Simulation summary

crystal  symmetry  method  states at the Fermi level [per eV per atom]
CoAu2Zn8 intermetallic  Immm, #71  r2SCAN meta-GGA  0.25
Ni6GeAs  P4/mmm, #123  r2SCAN meta-GGA  0.49
yttrium magnesium iridium germanide (Y2MgIr4Ge3)  P-4m2, #115  r2SCAN meta-GGA  0.50
ZrRhGa intermetallic  Pnma, #62  r2SCAN meta-GGA  0.46
La8As4PS3  R-3m, #166  r2SCAN+rVV10  0.34
YMg11Rh intermetallic  C2/m, #12  r2SCAN meta-GGA  0.56
Zr3Pt3ZnAl2 intermetallic  Amm2, #38  r2SCAN meta-GGA  0.51
zirconium manganese phosphide (Zr2Mn4P3)  P-62m, #189  r2SCAN meta-GGA  0.44